Calculated properties

| compound | space group | theory | formation energy [eV/atom] |
|---|---|---|---|
| NiSe₄Y₅ | I4/m | r2SCAN | -1.71 |
| CuGa₂Pd₃ | Ibam | r2SCAN | -0.50 |
| CaLaNi₁₀ | Pmmm | r2SCAN | -0.16 |
| Al₂MnTe₄ | Pnma | r2SCAN+rVV10 | -0.53 |
| CeLa₂N₄Np | P2/m | r2SCAN | -1.60 |
| O₄PdY₂ | Pbca | r2SCAN | -2.92 |
| PYZr | I4/mmm | r2SCAN | -1.18 |
| AlLaMgPt₂ | I4̄m2 | r2SCAN | -1.07 |
| CNaO₅Pu | P6₃/mmc | r2SCAN | -2.36 |
| BeH₄KNa | P6₃ | r2SCAN | -0.31 |
| BaFrS₄Sb | P2₁/m | r2SCAN+rVV10 | -1.25 |
| O₅PSnV | P1̄ | r2SCAN+U | -2.30 |
| SrCu3Pd4O12 | Im-3 | r2SCAN | -0.86 |
| Cd₃Rb₂S₈Sn₂ | P1̄ | r2SCAN+rVV10 | -0.81 |
| C₇H₈MnN₄O₃ | P1̄ | r2SCAN+rVV10 | -0.37 |
| Cl₆Cu₂KSr | P1̄ | r2SCAN+rVV10 | -1.62 |
| Ag₂BaGeSn | P4/nmm | r2SCAN | -0.35 |
| Nb₅V | Cmmm | r2SCAN | 0.02 |
| Ca2Pt6GaB | R-3m | r2SCAN | -0.82 |
| Br₆K₂PuTl | P2₁/c | r2SCAN+U | -1.80 |
| Sr3Pt4Sb4 | Immm | r2SCAN+rVV10 | -0.89 |
| ErO₆ReSr₂ | Fm3̄m | r2SCAN | -2.90 |
| AlS₃Tl₃ | P2₁/c | r2SCAN+rVV10 | -0.76 |
| O₈P₂W | Pnma | r2SCAN | -2.24 |
| FePt₁₂Rh₃ | P4/mmm | r2SCAN | -0.09 |
| SbSc₂Se₆Tl₃ | C2/m | r2SCAN+rVV10 | -1.10 |
| C₂₂H₂₂CoN₈O₆S₂ | P1̄ | r2SCAN+rVV10 | -0.23 |
| Gd₄N₂S₃ | C2/m | r2SCAN | -2.16 |
| In₃NiPt₂Y₃ | P6̄2m | r2SCAN | -0.97 |
| NPtSr | P4₂/mmc | r2SCAN | -0.82 |
| Pd₃V₂ | Cmcm | r2SCAN | -0.26 |
| HfSb₂ScTi₂ | I4mm | r2SCAN | -0.70 |